DFT results

Crystal	Symmetry	System	Method	Remark	Bond-stretching force constant k between Ge and its nearest Si neighbor [eV/Å²]	k_stretch(Ge–Si) for the 2nd closest Si atom to Ge [eV/Å²]	k_stretch(Ge–Si) for the 3rd–4th nearest Si [eV/Å²]
4H-SiC	P63mc	Ge on C's site, 4H polytype, hexagonal (h) C site, charge +1, 1 unpaired electron	DFT-HSE06	rough, as its electronic state depends on the k-points; the force constants are rough	17.4	13.8	12.7